Simulation summary

r2SCAN run on Nb2AlN [P63/mmc] finished: E_form = -0.83 eV atom⁻¹
LDA run on hexagonal LiO, started as P63/mmc finished: E_form = -1.64 eV atom⁻¹; vs measured: formation enthalpy -151.2 kcal/mol for Li2O2 (298 K)
BLYP run on Tl2SiS3 [C2/m] (remark: doubtful: it includes the strain energy of another functional's geometry) finished: E_form = -0.62 eV atom⁻¹
r2SCAN run on GaIn3As2Sb2 [Pmm2] finished: E_form = -0.28 eV atom⁻¹